First-principles data

In2SeBr2Cl2 (Fmmm, No. 69) by HSE06 hybrid DFT -> mean distance from Br to its nearest neighbour 2.596 Å
TaCsOBr3Cl (P1, No. 1) by r2SCAN meta-GGA -> mean distance from Br to its nearest neighbour 2.553 Å
HfCl2Br2 (P2/c) by HSE06+D3 -> mean distance from Br to its nearest neighbour 2.449 Å